First-principles data

monoclinic VO2Br (P2_1/m, monoclinic) | r²SCAN+rVV10 | G-modulus 18 GPa | elastic modulus 45 GPa
cubic Ti4Ir2O (titanium iridium oxide) (Fd-3m, cubic) | r2SCAN meta-GGA (remark: the magnetic order is undecided) | magnetization M 0.09 μB per atom
MgZnGaSbN4 (Pc) | DD-r²SCANH with spin-orbit coupling | calculated bandgap 2.94 eV
Ir7CuGe8 (Pm), (021) surface | RPBE | DFT-RPBE adsorption energy E_ads of H -0.31 eV
monoclinic NaAgAl2(CO3)2(OH)4 (C2/m, monoclinic) | r²SCAN+rVV10 | formation energy from the elements -1.83 eV per atom
trigonal Th2C (thorium carbide) (P-3m1, trigonal) | r2SCAN meta-GGA | bulk modulus 61 GPa
Rb12K12AgO6Cl11 (C2) | r²SCAN+rVV10 | calculated bandgap 1.71 eV
tetragonal NbVCo2Si2 (niobium vanadium cobalt silicide) (P-4m2, tetragonal), (110) surface, nonmagnetic calculation | r2SCAN meta-GGA | electron work function 4.04 eV